Calculations on monoclinic BiS6SbSc2 (space group Cm) (with the lattice vectors of Sc2BiSbSe6) with r2SCAN+D3(BJ) yield a mean distance to the nearest neighbour of 2.609 Å and a mean distance from the S site to its first shell of neighbours of 2.753 Å.
Calculations on hexagonal GaS (space group P6_3/mmc) (wurtzite-type initial configuration) with DFT (PBEsol) yield a mean distance to the nearest neighbour of 2.525 Å, a lattice constant c of 5.068 Å and a shortest distance from Ga to another atom of 2.525 Å.
Calculations on Y2CoWO6 (space group R-3) (on the lattice of Y2CoCrO6) with DFT (PBEsol) yield a mean distance to the nearest neighbour of 1.977 Å and a mean distance from the W site to its 6 nearest neighbours of 1.942 Å.
With DFT (r2SCAN), we obtain for Tl5Br4I (space group C2/m) (+3% biaxial strain in the (001) plane, other dimensions held) a mean distance to the nearest neighbour of 3.371 Å, a shortest distance from Tl to its first shell of neighbours of 3.338 Å and a longest distance from Tl to its first shell of neighbours of 3.583 Å.